Calculations on Ag2BeHfSeTe3 (P1, No. 1) with PET-OMAD-S (machine-learned potential) yield a formation energy of -0.3 eV/atom.

Calculations on Cd5Mg3S8 (R3m, No. 160) with vdW-DF-cx yield a formation energy of -1.0 eV/atom.